Calculated properties

| formula | symmetry | theory | result |
|---|---|---|---|
| intermetallic Ba$_{2}$NiPt$_{4}$Sn$_{3}$ | P$\bar{4}$m2 | r2SCAN meta-GGA | N(E$_{F}$) with SOC 0.55 per eV per atom |
| Cu$_{2}$ZnF$_{8}$ (copper zinc fluoride) | P2$_{1}$/c | HSE06 hybrid DFT | calculated energy gap 3.10 eV |
| FrMgAuS2 | Cmme | r2SCAN+rVV10 | energy offset between the first and second valence bands 0.48 eV |
| ZnMoF6 | C2/m | r2SCAN+U+rVV10 | effective mass of electrons 42.00 mₑ |
| C$_{8}$H$_{34}$Al$_{2}$N$_{6}$O$_{16}$P$_{4}$ | P$\bar{1}$ | r2SCAN+rVV10 shifted to the HSE06 gap | absorption threshold for vertical transitions at α = 1 μm⁻¹ 7.72 eV; calculated absorption onset relative to the band gap 0.56 eV; absorption threshold for vertical transitions at α = 10 μm⁻¹ 8.84 eV; optical absorption coefficient for vertical transitions at a wavelength of 589 nm 0.00 per μm; ideal PCE at 0.5 μm absorber thickness (direct transitions only) 0.0 % |
| Tl$_{3}$MoBr$_{2}$Cl$_{6}$ | P$\bar{1}$ | r2SCAN+U+rVV10 | electron effective mass for density of states calculations 2.4 mₑ; electron effective density of states (Nc) at 300 K 9.5e+19 cm^-3; energy separation to the next conduction band of the same spin 0.00 eV; m$_{h}$* 2.6 mₑ; DOS effective mass m*$_{DOS}$ (holes) 4.6 mₑ; N$_{v}$ at 300 K 2.5e+20 cm^-3 |
| CsCrP$_{2}$O$_{7}$ | P2$_{1}$/c | r2SCAN+U | first-neighbor distance r(P–O) 1.50 angstrom; first-neighbor distance r(Cr–O) 1.96 angstrom; first-neighbor distance r(Cs–O) 2.94 angstrom |
| La$_{5}$InSe$_{8}$ (lanthanum indium selenide) | I$\bar{4}$ | r2SCAN+SOC | VB spin splitting 0.00 meV; valence-band spin-splitting strength α$_{v}$ 0.09 eV Å; CB spin splitting 0.00 meV |